DFT results

With PBEsol, we obtain for CeZnIn [P63/mmc] (+2.25% biaxial (11-20) strain at constant perpendicular cell length) an avg. NN distance r_NN of 2.934 Å, a shortest Ce–neighbor distance in the first coordination shell of 3.271 Å and a distance from Ce to its farthest first-shell neighbor of 3.502 Å. With PBEsol, we obtain for NbMoF6 [R-3] (in the VMoF6 lattice) (remark: doubtful) an avg. NN distance r_NN of 2.039 Å and a mean distance between the niobium site and the 6 closest atoms of 2.038 Å. With PBEsol, we obtain for PdF2-type CoF2 (noncoplanar tetrahedral spin state) an avg. NN distance r_NN of 2.030 Å. With r²SCAN, we obtain for SrPb2Te3 [P-3m1] (in the SrCa2Te3 lattice) an avg. NN distance r_NN of 3.240 Å and a mean distance between the lead site and the 6 closest atoms of 3.233 Å.